At the transition-state theory on optB88-vdW//r²SCAN+rVV10 level, the reaction Zr(NMe2)4 → Zr(NMe2)3* + NMe2* (Zr(NMe2)4 = tetrakis(dimethylamido)zirconium) at a full inhibitor layer of acetylacetone (enol) (bound by Hacac → C5H7O2* + ½ H2; 2.7 per nm²), less one molecule per cell, on clean Cu(111) surface (supercell area 1.48 nm², p_gas = 10 Pa) (remark: not checked against measurements; the inhibitors move aside, over an unknown barrier; the product can fall back, so it assumes a further step that takes 1 s; with estimated vibrations) shows a log10 of the net turnover frequency in s⁻¹ at 150 °C, neglecting competing reactions of -10.3, a log10 of the net turnover frequency in s⁻¹ at 250 °C, neglecting competing reactions of -11.7 and a log10 of the net turnover frequency in s⁻¹ at 350 °C, neglecting competing reactions of -12.6.
According to ωB97M-V/SMD//B3LYP-D4, the transition state in the aqueous cleavage of the Si-Si bond of SiH(SiH3)(OH)-SiH3 (a cluster model of silicon) by H3PO4 (3 further explicit waters, etchant at 1 mol/L, direct path with no adduct; at this point: Si-O forms, Si-Si breaks and 2 H transfers) has a Si(central)–Si(leaving) Wiberg index of 0.14, an intrinsic atomic orbital partial charge on the central silicon atom of 1.17 e, an IAO atomic charge on the departing Si atom of -0.26 e and a Wiberg bond index of the forming Si–O bond of 0.64.
According to optB88-vdW//rev-vdW-DF2, N/Ti-terminated TiN(100) with adsorbed Ti(NH2) (remark: the same calculation in rev-vdW-DF2 missed its lab check) has a formation energy relative to Ti(s), NH3(g) and H2(g) of 0.27 eV.
According to LDA, w-ZnO:Sr with Sr at 16.7% of cation sites (zero stress, one Zn40Sr8O48 special quasirandom structure (SQS)) (remark: not checked against measurements) has a thickness coupling coefficient kt² of 10.2 %.
According to HSE06, a Fe substitutional on Si (FeSi) in low quartz (silica) (charge +1, spin 3/2, about C2 symmetry, nucleus: O with 1 Fe at 1.69 Å and 1 Si at 1.69 Å, 1.69 Å from the atom with the most spin, mean of 2 alike) has a principal component of A(¹⁷O) with the smallest absolute value of 6.70 MHz, a ¹⁷O HFC principal value Aii (second largest in magnitude) of -20.9 MHz, an oxygen-17 hyperfine interaction tensor eigenvalue farthest from zero of -25.5 MHz and an A_iso^core(¹⁷O) of 1.18 MHz.
At the ωB97M-V//ωB97X-D3(BJ) level, gaseous (CH3)3CC(OH)CHCO (remark: not checked against measurements) shows an ionization energy (adiabatic) of 5.95 eV.
According to r²SCAN+rVV10//rev-vdW-DF2, breakdown of CNC already adsorbed on cobalt (0001) into CN* and adsorbed C (remark: the same calculation in rev-vdW-DF2 missed its lab check) has an activation energy (Ea) relative to the adsorbed reactant state of 0.47 eV.
At the LAK on r²SCAN geometries level, an O atom (bonded to 1 In, 1 Ga and 1 Zn; 3.54 Å from the defect) at interstitial H (charge +1; as a hydroxyl; nearest metals Ga at 2.5 Å, Zn at 2.5 Å, Zn at 2.7 Å, Ga at 2.8 Å and Ga at 3.0 Å) in amorphous form of InGaZnO4 (remark: such values missed their lab check; a learned potential made the glass; includes a lasting rearrangement of the glass) shows a C_Q (e²qQ/h) of ¹⁷O of 5.19 MHz.